Calculated properties

- monoclinic hafnia, B_i, charge -2, spin 1/2, about C1 symmetry, nucleus: O with 1 B at 1.48 Å and 3 Hf at 2.08 to 2.24 Å, 1.48 Å from the atom with the most spin: PBEsol on HSE06 geometries (remark: this charge is never the stable one) isotropic ¹⁷O hyperfine coupling a -5.22 MHz, axial ¹⁷O hyperfine coupling b (A∥ = a + 2b) -12.8 MHz, quadrupole coupling eQVzz/h of ¹⁷O -1.67 MHz, net spin on the atom (in its Voronoi cell) 0.083 electrons
- α-aluminum oxide, P_Al, charge +1, spin 1/2, about C3 symmetry, nucleus: O with 4 Al at 1.85 to 2.00 Å, 4.15 Å from the atom with the most spin, mean of 3 alike: DD-PBE0 on HSE06 geometries (remark: this charge is never the stable one) isotropic ¹⁷O hyperfine coupling a -3.69 MHz, axial ¹⁷O hyperfine coupling b (A∥ = a + 2b) -0.56 MHz, quadrupole coupling eQVzz/h of ¹⁷O 2.61 MHz, net spin on the atom (in its Voronoi cell) 0.003 electrons